As3 La4 N1 (space group Pm-3m) by RPBE (remark: doubtful: the cell and its end members may not have kept one structure) → energy of mixing from LaN and LaAs in the Fm-3m structure 241.5 meV/atom